Simulation summary

With scalar-relativistic Hartree-Fock, we obtain for an isolated pair of neutral Ir and Pt atoms (lowest electronic state found, classical scattering by the repulsive part of the potential, by centre-of-mass energy) (remark: not checked against measurements) a diffusion cross section at 100 eV of 5.49 Å², a diffusion cross section at 300 eV of 3.70 Å², a diffusion cross section at 1000 eV of 2.25 Å² and a diffusion cross section at 3000 eV of 1.33 Å².
With scalar-relativistic CCSD(T), we obtain for an isolated pair of neutral Cl and Ge atoms (lowest electronic state found, classical scattering by the repulsive part of the potential, by centre-of-mass energy) (remark: not checked against measurements) a diffusion cross section at 100 eV of 3.54 Å², a diffusion cross section at 300 eV of 2.03 Å² and a diffusion cross section at 1000 eV of 1.03 Å².
Calculations on the isolated neutral K–Ba diatomic system (lowest electronic state found, classical scattering by the repulsive part of the potential, by centre-of-mass energy) with scalar-relativistic LDA (remark: not checked against measurements) yield a diffusion cross section at 100 eV of 5.10 Å², a diffusion cross section at 300 eV of 2.96 Å², a diffusion cross section at 1000 eV of 1.45 Å² and a diffusion cross section at 3000 eV of 0.719 Å².
Calculations on the isolated neutral Na–Ge diatomic system (lowest electronic state found, classical scattering by the repulsive part of the potential, by centre-of-mass energy) with scalar-relativistic CCSD(T) (remark: not checked against measurements) yield a diffusion cross section at 100 eV of 2.87 Å², a diffusion cross section at 300 eV of 1.70 Å², a diffusion cross section at 1000 eV of 0.817 Å² and a diffusion cross section at 3000 eV of 0.372 Å².
Calculations on the isolated neutral Cl–Ga diatomic system (lowest electronic state found, classical scattering by the repulsive part of the potential, by centre-of-mass energy) with scalar-relativistic MP2 (remark: not checked against measurements) yield a diffusion cross section at 100 eV of 3.34 Å², a diffusion cross section at 300 eV of 1.94 Å², a diffusion cross section at 1000 eV of 1.01 Å² and a diffusion cross section at 3000 eV of 0.482 Å².
With scalar-relativistic r2SCAN, we obtain for an isolated pair of neutral Al and P atoms (lowest electronic state found, classical scattering by the repulsive part of the potential, by centre-of-mass energy) (remark: not checked against measurements) a diffusion cross section at 100 eV of 2.73 Å², a diffusion cross section at 300 eV of 1.45 Å², a diffusion cross section at 1000 eV of 0.674 Å² and a diffusion cross section at 3000 eV of 0.267 Å².
Calculations on the isolated neutral Mn–Tl diatomic system (lowest electronic state found, classical scattering by the repulsive part of the potential, by centre-of-mass energy) with scalar-relativistic ωB97M-V (remark: not checked against measurements) yield a diffusion cross section at 100 eV of 4.84 Å², a diffusion cross section at 300 eV of 2.96 Å², a diffusion cross section at 1000 eV of 1.63 Å² and a diffusion cross section at 3000 eV of 0.898 Å².
Calculations on an isolated pair of neutral Sn and Pb atoms (lowest electronic state found, classical scattering by the repulsive part of the potential, by centre-of-mass energy) with scalar-relativistic MP2 (remark: not checked against measurements) yield a diffusion cross section at 100 eV of 5.85 Å² and a diffusion cross section at 300 eV of 3.92 Å².
With scalar-relativistic r2SCAN, we obtain for an isolated pair of neutral Mo and La atoms (lowest electronic state found, classical scattering by the repulsive part of the potential, by centre-of-mass energy) (remark: not checked against measurements) a diffusion cross section at 100 eV of 5.19 Å², a diffusion cross section at 300 eV of 3.45 Å², a diffusion cross section at 1000 eV of 1.94 Å² and a diffusion cross section at 3000 eV of 1.06 Å².
Calculations on the isolated neutral Be–I diatomic system (lowest electronic state found, classical scattering by the repulsive part of the potential, by centre-of-mass energy) with scalar-relativistic MP2 (remark: not checked against measurements; the basis may hold a barely bound electron too tightly) yield a diffusion cross section at 3000 eV of 0.256 Å².
With scalar-relativistic LDA, we obtain for an isolated pair of neutral Br and Au atoms (lowest electronic state found, classical scattering by the repulsive part of the potential, by centre-of-mass energy) (remark: not checked against measurements) a diffusion cross section at 100 eV of 4.86 Å², a diffusion cross section at 300 eV of 3.23 Å², a diffusion cross section at 1000 eV of 1.86 Å² and a diffusion cross section at 3000 eV of 1.03 Å².
With scalar-relativistic LDA, we obtain for an isolated pair of neutral Mo and Cs atoms (lowest electronic state found, classical scattering by the repulsive part of the potential, by centre-of-mass energy) (remark: not checked against measurements) a diffusion cross section at 100 eV of 5.59 Å², a diffusion cross section at 300 eV of 3.56 Å², a diffusion cross section at 1000 eV of 1.95 Å² and a diffusion cross section at 3000 eV of 1.05 Å².